Computed values

Calculations on Na on Cd's site in Cd7ZnTe8 (F-43m) with the study of a defect (r2SCAN+rVV10, against HSE06's band edges) yield a defect's formation energy in mid-gap, under the growth that favours it of 0.56 eV and a defect's formation energy in mid-gap on its cheapest site, under the growth that favours it of 0.56 eV. With r2SCAN+rVV10, we obtain for ILa5Te4 (I4/m) a magnetic moment of 0.0 μB/atom. With r2SCAN+rVV10, we obtain for In2MgN2 (P63/mmc) a shear modulus of 66 GPa and a Young's modulus of 167 GPa. With r2SCAN, we obtain for HfN4Ta2 (130) (Cmcm) a work function of 2.9 eV. Calculations on Cu2Ga3La (P6/mmm) with derived from r2SCAN, and from the RPA on the lowest face (on RPBE's orbitals, with r2SCAN's relaxation) yield a ratio of shear modulus times atomic spacing to surface energy by the RPA of 11.2. Calculations on BaMg11 (I41/amd) with r2SCAN yield a volume of 26 Å³/atom. With r2SCAN+rVV10, we obtain for rhombohedral potassium niobate (11-20) (R3m) a surface energy of 1.2 J/m2. Calculations on Bi5Ta3O15 (Pnc2) with r2SCAN+rVV10 yield a magnetic moment of 0.0 μB/atom.